1. the gas-phase dissociative electron attachment e⁻ + GaH2(OiPr) → GaH2 + OiPr⁻: PBE0-D3(BJ)//ωB97X-D3(BJ) (remark: not checked against measurements) thermochemical threshold at 0 K 2.26 eV
2. Ge [P63/mmc], Ti on Ge's site at the I3 (T2) stacking fault on (0001), charge 0: PBEsol on rescaled r2SCAN geometries (VASP) (remark: not checked against measurements) ΔE_seg (site adjacent to the fault plane, nearest position, negative = segregation favored) 0.097 eV, ΔE_seg (most favorable site near the fault, negative = segregation favored) 0.076 eV
3. F⁻ production by DEA to gas-phase CFBrI2 with CBrI2 as the neutral fragment: B2GP-PLYP-D3(BJ)//ωB97X-D3(BJ) (remark: not checked against measurements) thermochemical threshold at 0 K 0.84 eV
4. 4H-silicon carbide, substitutional P impurity at the C site, 4H polytype, charge +1, C3v symmetry, atom: the defect's P, with 4 Si as neighbours: PBEsol at r2SCAN's lattice highest single-atom vibrational wavenumber with all other atoms frozen 471 1/cm